Calculated properties

TASK gives interstitially incorporated H close to where an amorphous Al2O3 film meets bixbyite-phase In2O3(001) (7.3 Å into the bixbyite In2O3 from interface 1, bonded to 1 O at charge +1, bonded to 2 In at charge -1) (remark: one site in one model; shallow levels aren't counted; its depth differs with its charge) an energetically favoured charge state throughout the energy gap of In2O3 in the bixbyite structure of 1 e.